DFT results

formula, symmetry, theory, result
Zr6InSb2, P-62m, r2SCAN, formation energy -0.59 eV per atom
Y5Ru3, I4/mcm, r2SCAN, unscreened plasma frequency 2.19 eV; rms electron group velocity at E_F 2.28 ×10⁵ m/s; ρ_0λ product 25.5 ×10⁻¹⁶ Ω m²; plasma frequency along the direction where it is lowest 1.88 eV; maximum plasma frequency 2.33 eV; resistivity × MFP along the best axis 23.4 ×10⁻¹⁶ Ω m²
La6SbS5, C2/m, r2SCAN+rVV10, Sb 5p-band center vs. E_F (occupied states) -2.44 eV; 3p-projected electron count per S site in the occupied bands 4.5; S 3p-band center vs. E_F (occupied states) -4.56 eV
monoclinic Ir2Si4Y3, "C2/m, no. 12", r2SCAN, average partial charge on yttrium by Bader partitioning 1.79 e; average partial charge on iridium by Bader partitioning -2.52 e; average partial charge on silicon by Bader partitioning -0.08 e